Simulation summary

r²SCAN run on Al5P2As3 [I-4m2], at 6 GPa finished: relative volume variation = -6.238 %
HSE06 run on chalcopyrite SnZnN2 [I-42d, No. 122], at 7.5 GPa finished: relative volume variation = -4.370 %
r²SCAN run on Sc2InAlN4 [P3m1], at 4 GPa (remark: doubtful: the cell's symmetry or starting geometry may have kept it from a lower structure) finished: relative volume variation = -2.515 %
HSE06 run on PbHgS2 [P-4m2, No. 115], at 1.5 GPa finished: relative volume variation = -2.980 %